DFT results

Task: estimate the r2SCAN+rVV10 result for Cs₂Ba₂O₃ in No. 166.
Answer: mass density 5.53 g/cm^3, ΔE vs. competing phases 6 meV per atom and cohesive energy of the solid 4.20 eV atom⁻¹

Task: estimate the r2SCAN result for thortveitite-type Mg2As2O7 in C2/m.
Answer: mass density 3.97 g/cm^3, ΔE vs. competing phases -3 meV per atom and cohesive energy of the solid 4.69 eV atom⁻¹
Experimentally, Mg2As2O7 (C2/m) has a density of 4.004 g/cm³ (thortveitite type, X-ray density).

Q: What does r2SCAN give for CaH₄As₂O₈ in No. 2?
A: The mass density is 3.28 g/cm^3, the ΔE vs. competing phases is 23 meV per atom and the cohesive energy of the solid is 4.22 eV atom⁻¹.

Q: What does r2SCAN+rVV10 give for Sb2Se5 in Fdd2?
A: The mass density is 5.15 g/cm^3, the ΔE vs. competing phases is 73 meV per atom and the cohesive energy of the solid is 2.86 eV atom⁻¹.

Task: estimate the r2SCAN result for ZrSnO4 in P2/c.
Answer: mass density 6.21 g/cm^3, ΔE vs. competing phases 40 meV per atom and cohesive energy of the solid 6.15 eV atom⁻¹

Q: What does r2SCAN give for CuAlGeTe₄ in No. 82?
A: The mass density is 5.37 g/cm^3, the ΔE vs. competing phases is -3 meV per atom and the cohesive energy of the solid is 3.19 eV atom⁻¹.

Task: estimate the r2SCAN result for Zr2Rh5Ga in Pbam.
Answer: mass density 10.43 g/cm^3, ΔE vs. competing phases -61 meV per atom, cohesive energy of the solid 6.08 eV atom⁻¹ and N(E_F) 0.55 per eV per atom

Q: What does r2SCAN give for FeSi-type AuBe?
A: The mass density is 13.29 g/cm^3, the ΔE vs. competing phases is -10 meV per atom, the cohesive energy of the solid is 3.74 eV atom⁻¹ and the N(E_F) is 0.27 per eV per atom.

Q: What does r2SCAN+rVV10 give for HfAs2 in Pnma?
A: The mass density is 9.80 g/cm^3, the ΔE vs. competing phases is -37 meV per atom, the cohesive energy of the solid is 5.18 eV atom⁻¹ and the N(E_F) is 0.10 per eV per atom.

Q: What does r2SCAN+rVV10 give for BaCaP₄O₁₂ in No. 14?
A: The mass density is 3.28 g/cm^3, the ΔE vs. competing phases is -1 meV per atom and the cohesive energy of the solid is 5.71 eV atom⁻¹.

Task: estimate the r2SCAN result for MgGa₂HfN₄ in No. 121.
Answer: mass density 6.54 g/cm^3, ΔE vs. competing phases 175 meV per atom and cohesive energy of the solid 5.11 eV atom⁻¹

Task: estimate the r2SCAN result for MnOs in Pmma.
Answer: mass density 15.12 g/cm^3, ΔE vs. competing phases 47 meV per atom, cohesive energy of the solid 5.70 eV atom⁻¹ and N(E_F) 0.66 per eV per atom